First-principles data

Calculations on a cubic AlN (100) slab model (rock salt, Fm-3m, 5 cation layers, no substrate) (clean surface) with r²SCAN+rVV10 (remark: not checked against measurements) yield a mean bond distance from surface N to its 5 nearest-neighbor cations of 2.02 Å and a mean Bader charge of 5-coordinate nitrogen at the surface of -2.43 e.